DFT results

InGaZnO4 in the amorphous phase, Ga atom (bonded to 4 O; 2.84 Å from the defect) at an O vacancy (charge 0; the missing O was bonded to 1 In and 2 Zn; nearest metals Zn at 1.9 Å, In at 1.9 Å, Zn at 2.3 Å, Ga at 2.8 Å and Ga at 3.0 Å) by HSE06 on r2SCAN geometries (remark: such values missed their lab check; a learned potential made the glass) → nuclear quadrupole coupling constant C_Q of ⁷¹Ga 17.6 MHz
Ga2O3 in the amorphous phase, Ga atom (bonded to 4 O; 3.80 Å from the defect) at interstitial H (charge -1; as H on metal; nearest metals Ga at 1.7 Å, Ga at 1.8 Å, Ga at 2.6 Å, Ga at 3.2 Å and Ga at 3.4 Å) by r2SCAN (remark: such values missed their lab check; a learned potential made the glass; usually not the lowest form at this charge) → nuclear quadrupole coupling constant C_Q of ⁷¹Ga -20.0 MHz, asymmetry parameter of the nuclear quadrupole interaction 0.28
amorphous oxide with a metal composition of In:Ga:Zn = 1:3:6, Ga atom (bonded to 4 O at 1.84 to 1.88 Å), defect-free, quenched sample 3 by HSE06 on r2SCAN geometries (remark: such values missed their lab check; a learned potential made the glass) → nuclear quadrupole coupling constant C_Q of ⁷¹Ga 11.5 MHz